DFT results

monoclinic La2Ni2Al (C2/c) | r²SCAN | states at the Fermi level per eV per atom of its element (La 5d) 0.76 | states at the Fermi level per eV per atom of its element (La 4f) 0.088 | states at the Fermi level per eV per atom of its element (Ni 3d) 0.44 | states at the Fermi level per eV per atom of its element (Al 3p) 0.53